Simulation summary

1. Ti6WIr5 (Cmmm), (010) facet, 6.4 Å film: r2SCAN+D3(BJ)-ATM+SOC E_surf 2.4 J/m2